Formula & System & Method & Remark & Absolute IR intensity A per cell (E-field perpendicular to the surface) [km/mol] \\
\hline
bare Si(100), with buckled dimers (p(2×2)) & band of the Hf-N stretch of N bonded to two C and Hf (mixed with the rock of CH3 bonded to C; skeletal bend at N bonded to two C and Hf; 2 modes per cell) at the reacting site after the step Hf(NEtMe)4 → Hf(NEtMe)3* + NEtMe*, 1.2 nm² cell & r²SCAN+rVV10 & not checked against measurements; this method's intensities are noisy on Si and Ge, and weak ones by twofold or more; the product may have lower forms & 4.2 \\